N2O on clean Pt(111), adsorbed as the whole molecule, 0.94 per square nanometre
functional: r2SCAN+rVV10
remark: at best metastable, as a reacted form is lower in r2SCAN+rVV10
nearest nonbonded approach of adsorbate N to surface Pt: 2.85 Å
largest N-N bond length change upon adsorption: 0.003 Å
largest change in d(N–O) from the free to the adsorbed molecule: -0.001 Å

reaction La(SH)2⁺(g) → La(SH)(g) + SH⁺(g)
functional: ωB97M-V//ωB97X-D3(BJ)
remark: not checked against measurements; spin-contaminated
fragmentation energy at 0 K: 8.56 eV

bare Ru(0001) versus amorphous SiO2 with 4.1 OH per nm², initial uptake of (1,3-cyclohexadiene)(p-cymene)ruthenium with no inhibitor, precursor at 10 Pa
functional: transition-state theory on rev-vdW-DF2//r2SCAN+rVV10 (no better than guessing on published processes)
remark: this method missed its lab check on sticking probabilities; first steps on ideal surfaces, not a film's selectivity; one patch of a glass that a learned potential made; the limits are for a further step that takes 1 s or no time; the slab has a lower form; this approach missed its lab check on selectivity; uptake on Ru(0001) may be too high; uptake on SiO2 may be too low
lower limit of the common logarithm of the Ru(0001)-to-SiO2 uptake-rate ratio at 150 °C: 3.1
lower limit of the common logarithm of the Ru(0001)-to-SiO2 uptake-rate ratio at 250 °C: 3.9
lower limit of the common logarithm of the Ru(0001)-to-SiO2 uptake-rate ratio at 350 °C: 4.4
log10(uptake rate on Ru(0001) / uptake rate on SiO2) at 150 °C, upper limit: 9.8
log10(uptake rate on Ru(0001) / uptake rate on SiO2) at 250 °C, upper limit: 11.8
log10(uptake rate on Ru(0001) / uptake rate on SiO2) at 350 °C, upper limit: 12.4

amorphous multicomponent oxide with In, Ga and Zn cations in a mole ratio of 5:1:3, O atom (bonded to 2 In, 1 Ga and 1 Zn; 2.94 Å from the defect) at an O vacancy (charge +2; the missing O was bonded to 1 Ga and 2 Zn; nearest metals Zn at 2.4 Å, Ga at 2.5 Å, Zn at 2.7 Å, Zn at 3.0 Å and Zn at 3.4 Å)
functional: r2SCAN
remark: not checked against measurements; a learned potential made the glass; includes a lasting rearrangement of the glass; without the cell's charged background, about 0.2 eV higher per unit of positive charge; with the core hole its sign may differ
ΔEB(O 1s, initial state) with respect to the pristine-film O average: 0.75 eV
initial-state contribution to the O 1s binding energy shift, referenced to the same atom with no defect present: 0.38 eV

4H-SiC, Cd at the Si position, lattice site of multiplicity 2 and Wyckoff letter b, bonded to 4 C, bond lengths averaging 1.89 Å
functional: HSE06
PL band width W(300 K) for electron capture by the -1 state: 0.41 eV

amorphous HfO2 with 6.7 OH/nm², reaction MoCl5 → MoCl4* + Cl* at a full inhibitor layer of 3-hexyne (bound by hexyne + H* → C6H11*; 2.5 per nm²), 1.19 nm² of surface per supercell
functional: rev-vdW-DF2//r2SCAN+rVV10
remark: not checked against measurements; an unconfirmed saddle; includes a rearrangement of the surface; one patch of a glass that a learned potential made
energy of the transition state with respect to the separated reactants: 0.28 eV
ETS(inhibited) − ETS(uninhibited), each at its best site: 2.44 eV

pristine RuAl(110), Zn atom (bonded to 2 C, and to 2 Ru of the surface) of intact adsorbed ZnMe2, adsorbate coverage of 1.00 per nm²
functional: r2SCAN on r2SCAN+rVV10 geometries
remark: at best metastable, as a reacted form is lower
Zn Bader charge (ground state): 0.61 e
atoms-in-molecules (AIM) charge on Zn with the core vacancy present and its charge counted: 0.99 e
number of electrons gained by the adsorbate on core-hole formation from Bader analysis, which overestimates the charge transfer: 0.67

CH2CC on Si-terminated Mo5Si3(110)
functional: rev-vdW-DF2
Bader charge on the adsorbate (net): -1.48 e
Δφ on adsorption at 1.01 nm² per adsorbate: -0.21 eV
top harmonic vibrational frequency of the adsorbed species: 3097 cm⁻¹

gas-phase dissociative electron attachment e⁻ + tBuF → CH3CF(CH2)CH3 + H⁻, parent molecule: tert-butyl fluoride
functional: B2GP-PLYP-D3(BJ)//ωB97X-D3(BJ)
remark: not checked against measurements
thermodynamic energy threshold E_thr at 0 K: 3.79 eV

amorphous Ga2O3, Ga atom (bonded to 5 O; 2.49 Å from the defect) at interstitial H (charge +1; as a hydroxyl; nearest metals Ga at 2.3 Å, Ga at 2.4 Å, Ga at 2.5 Å, Ga at 2.7 Å and Ga at 3.1 Å)
functional: HSE06 on r2SCAN geometries
remark: such values missed their lab check; a learned potential made the glass
⁷¹Ga QCC (C_Q): 22.3 MHz

orthorhombic TiSi2 (space group Fddd), one F atom captured by the Ti monovacancy
functional: r2SCAN
remark: not checked against measurements
log10 of the vacancy concentration per host atom required to trap 50% of the F at 100 °C: -24.9
log10 of the vacancy concentration per host atom required to trap 50% of the F at 400 °C: -14.0
log10 of the vacancy concentration per host atom required to trap 50% of the F at 800 °C: -9.0

SiGe (F-43m) with Sb on 3.12% of the Si sites (7.3×10²⁰ cm⁻³), ordered alloy, periodic array of neutral dopants, at the undoped r2SCAN lattice, no spin-orbit coupling
functional: HSE06 on r2SCAN geometries
remark: this method missed its lab check
m*e,opt of the undoped host in the RBA at matched carrier density: 0.361 mₑ
rigid-band unscreened plasma energy of the pristine host at equal electron density: 1.67 eV

the Si adatom on Si-terminated CsCl-type RuSi(111), ideal cut, lowest-energy termination
functional: r2SCAN
remark: this method missed its lab check on pure metals' adatoms; this ideal face wouldn't be stable in equilibrium
migration energy: 0.90 eV

HCOOH(ads) → HCO(ads) + OH(ads) on Rh(111)
functional: RPBE//rev-vdW-DF2
remark: not checked against measurements
energy change of the surface reaction, each species adsorbed on its own: 0.39 eV

Al-substituted NbSi2(10-12) (Si-terminated, one Si → Al, site depth 4.1 Å)
functional: r2SCAN+rVV10 on rescaled rev-vdW-DF2 geometries
remark: the same calculation in rev-vdW-DF2 missed its lab check on pure metals
substitutional energy of Al at the Si site (μ_Al and μ_Si from the pure solids): 0.34 eV

dissociative electron ionisation of an isolated CuCl(CO) molecule into Cu(CO)⁺, atomic chlorine and 2 outgoing electrons
functional: CCSD(T)//ωB97X-D3(BJ)
remark: not checked against measurements
thermodynamic energy threshold E_thr at 0 K: 11.67 eV

bare Cu(111) surface versus a methylated amorphous SiO2 surface used to model SiOCH, with 2.8 Si-CH3 and 1.4 OH per nm², initial uptake of tricarbonyl(2,3-dimethylbutadiene)ruthenium after the inhibitor acetic acid (100 Pa; a layer with a one-molecule gap in each cell wherever it stays, which leaves SiOCH with none), precursor partial pressure 10 Pa
functional: transition-state theory on rev-vdW-DF2//r2SCAN+rVV10 (no better than guessing on published processes)
remark: this method missed its lab check on sticking probabilities; first steps on ideal surfaces, not a film's selectivity; one patch of a glass that a learned potential made; the slab may have a lower form; this approach missed its lab check on selectivity; uptake on Cu(111) is rough; uptake on SiOCH may be too low
log10 of the uptake rate ratio of Cu(111) to SiOCH at 150 °C: -12.8

beta-Si3N4 (space group P63/m), Al–O defect pair (Al_{Si}–O_{i}), charge 0, spin 1/2, about C1 symmetry, nucleus: Si with 4 N at 1.72 to 1.74 Å, 3.07 Å from the atom with the most spin
functional: DD-PBE0 on HSE06 geometries
spin density integrated over the atom's Voronoi cell: 0.001 electrons

polar orthorhombic (Pca21) ZrO2 with Sr on 6.25% of the cation sites and compensating vacancies on 3.12% of the O sites, with the dopants filling adjacent cation planes in turn, normal to the polar phase's c axis, stress-free, Zr30Sr2O62 cell, single domain, axis 1 the long one and 3 along the polarization as counted from fluorite
functional: r2SCAN
remark: not checked against measurements
piezoelectric coefficient d31: -0.4 pm/V
piezoelectric coefficient d32: -6.6 pm/V
piezoelectric coefficient d15: -2.8 pm/V
piezoelectric coefficient d24: 8.9 pm/V

freestanding (011)-oriented monoclinic Hf0.5Zr0.5O2 (P21/c) thin film with a thickness of 5 cation layers, Hf and Zr alternating from plane to plane, clean and uncapped
functional: r2SCAN on r2SCAN+rVV10 geometries
remark: not checked against measurements
surface formation energy (mean of both faces): 1.8 J m-2
ΔE_tot w.r.t. the bulk P21/c phase: 846.0 meV per cation
magnitude of the vacuum-level step across the film: 0.40 eV

tetragonal Lu2Ni2In (space group P4/mbm), r2SCAN lattice parameters and atomic positions
functional: PBEsol + Boltzmann transport with a constant mean free path
remark: not checked against measurements
orbital contribution to the transverse MR ratio (3-axis avg., B·λ = 100 T·nm): 3.3 %
orbital contribution to the transverse MR ratio (3-axis avg., B·λ = 1000 T·nm): 69 %
longitudinal Lorentz-force magnetoresistance Δρ/ρ0 (three-axis mean, B × mean free path = 100 T nm): 0.91 %
longitudinal Lorentz-force magnetoresistance Δρ/ρ0 (three-axis mean, B × mean free path = 1000 T nm): 12 %

amorphous multicomponent oxide with In, Ga and Zn cations in a mole ratio of 2:1:1, O atom (bonded to 1 In and 2 Ga at 1.82 to 2.11 Å), non-defective cell, melt-quench realization 3
functional: r2SCAN
remark: such values missed their lab check; a learned potential made the glass
C_Q (e²qQ/h) of ¹⁷O: 3.36 MHz
electric field gradient asymmetry parameter: 0.85

Ag, interstitial F diffusion, path: the lowest for long-range travel
functional: RPBE
remark: a doubtful electronic state; the same calculation in PBEsol missed its lab check
volume of migration, defined as +∂Em/∂p: 2.5 Å3
biaxial strain sensitivity of the activation energy for migration, (111) plane, tension positive, signed minimum over orientations: -75 meV/%
maximum ∂Em/∂ε_biax over orientations, (111) plane, tensile strain positive: 7 meV/%
change in migration barrier per unit tensile strain, uniaxial stress along [100]: -2 meV/%

low-density amorphous InGaZnO4 (4.75 g/cm³), Ga atom (bonded to 4 O at 1.81 to 1.88 Å), non-defective cell, melt-quench realization 3
functional: r2SCAN with semicore states
remark: such values missed their lab check; a learned potential made the glass; the sign means little, as η is near 1
⁷¹Ga QCC (C_Q): -9.6 MHz

MnP-type ZrTe, structure optimized with r2SCAN, axes chosen so that a > c > b
functional: HSE06
G/A (ballistic) across (111): 0.180 ×10¹⁵ S/m²

a free-standing (111) film of 5 cation layers cut from polar orthorhombic (Pca21) ZrO2, polar axis c, at -3% biaxial strain, bare, faces named by its polarization as cut
functional: r2SCAN on r2SCAN+rVV10 geometries
remark: not checked against measurements; the film left that phase as it relaxed, and what it became depends on the search
(E_slab − N·E_bulk)/(2A), with E_bulk at the same strain as the slab: 0.981 J m-2
energy difference ΔE relative to the undeformed monoclinic (P21/c) bulk crystal: 404.2 meV per cation
difference in vacuum energy level, positively poled face minus negatively poled face: 0.00 eV

Si2H6* → SiH3SiH2* + H* on the Mo/Si-terminated (110) surface of tetragonal MoSi2
functional: harmonic transition-state theory on rev-vdW-DF2
remark: this method missed its lab check on barriers; an adsorbate has partly split; it probably has a faster way to split
log₁₀ of the forward rate constant kf (s⁻¹) at 200 °C: 4.7
log₁₀ of the forward rate constant kf (s⁻¹) at 300 °C: 6.2
log₁₀ of the forward rate constant kf (s⁻¹) at 400 °C: 7.3
log10 of the reverse reaction rate per site in s⁻¹ at unit coverages and 300 °C: 2.8

NbOI2-type NbOBr2 monolayer, at +4% strain along the halogen-bridged axis with the other axis held, in a form with no polar shift, on the polar form's lattice
functional: LDA
remark: not checked against measurements; it has no polar well
energy referenced to the polar configuration: 0.0 meV per 8-atom cell

N on Se's site beside N on Se's site across the layer in free-standing monolayer 2H-WSe2
functional: HSE06
thermodynamically stable charge state with the Fermi level at mid-gap: 0.00 e
q_max (stable charge states): 0.00 e
most negative thermodynamically stable charge: -2 e

the aqueous oxidation of the Ge-H bond of GeH(SiH3)F-H (a cluster model of SiGe) by HO2⁻, 3 further explicit waters, etchant at 1 mol/L, multistep oxidation
functional: r2SCAN-D4/SMD//B3LYP-D4
remark: this method missed its lab check; no saddle was found, so a constrained structure stands in for it
Gibbs free energy of the first transition state (Ge-O bond formation) relative to the separated reactants at 25 °C: 18.8 kJ mol⁻¹

amorphous SiO2 with 4.1 OH/nm², reaction O-[C5H13O2Si]* + MoO2Cl2 → O-MoOCl2(O[C5H13O2Si])* at a full inhibitor layer of trimethoxy(propyl)silane (bound by Si(nPr)(OMe)3 + H* → SiC5H13O2* + CH4O; 2.8 per nm²), in-plane cell area 1.45 nm², pressure of the gas 10 Pa
functional: transition-state theory on optB88-vdW//r2SCAN+rVV10
remark: not checked against measurements; one patch of a glass that a learned potential made; the slab has a lower form; with estimated vibrations
log10 of the first-order rate constant for reaction of the adsorbed species, in s⁻¹, at 400 °C: 2.5

gaseous BH3(NHMe2), name: (dimethylamine)trihydridoboron
functional: ωB97X-D3(BJ)
Hirshfeld charge q(B): -0.09 e
Hirshfeld charge on each terminal H atom bonded to the central B: -0.11 e
Hirshfeld charge on the dimethylamine ligand: 0.41 e